Within DFT (LDA), Sn₆SiS₄O₄ (F4̄3m) (remark: doubtful: it includes the strain energy of another functional's geometry) is found to have a formation energy referenced to the F4̄3m phases of Sn₆SiO₈ and Sn₆SiS₈ of 61.47 meV/atom.